According to r2SCAN ΔSCF on r2SCAN+rVV10 geometries, a C atom (in C5HF6O2; bonded to 3 F and C; C-F 1.32 to 1.41 Å, C-C 1.56 Å) of reacted hexafluoroacetylacetone (enol) (split into C5HF6O2 (on Hf and O) and H (on O)) on clean monoclinic HfO2(001) surface (0.95 nm⁻² coverage) (remark: its lab check passed, but had no case like this; the surface is metastable, as it has a lower form; other products may be lower; less sure, as electrons probably drifted into a level that the hole pulls down) has a C 1s BE (vs. E_vac of the adsorbate-free surface, one-point calibration to experiment) of 297.28 eV.